Simulation summary

| crystal | symmetry | theory | bulk modulus divided by modulus of rigidity | longitudinal sound velocity vL [km/s] | vt [km/s] | average sound speed v_avg [km/s] | ΘD [K] | κL,min [W/(m·K)] |
|---|---|---|---|---|---|---|---|---|
| K2ZrTe3 | P21/c | r2SCAN+rVV10 | 2.55 | 2.49 | 1.26 | 1.42 | 128 | 0.26 |